Calculated properties

According to DD-r²SCAN + one-dimensional multiphonon theory with HSE06 coupling, a C self-interstitial (C_i) in C (#227) (net spin 1 μB at charge -1 and 0 μB at charge -2, in a metastable form at charge -1) (remark: other routes probably dominate; such values missed their lab check badly, and real capture can be far faster) has an electron trapping cross-section at 300 K, direct multiphonon mechanism, trap charge -1 before capture of 7.7e-21 cm².

According to hybrid DFT (HSE06), interstitial F next to interstitial F in diamond-cubic Ge (Fd-3m) (at the measured lattice, charge 0, C2h symmetry) (remark: the cell may be too small) has a shortest defect bond length d_F-Ge from a single-k-point calculation in the 64-site supercell of 1.953 Å and a fluorine–germanium bond length (2nd smallest at the defect) from a single-k-point calculation on a 64-site supercell of 1.953 Å.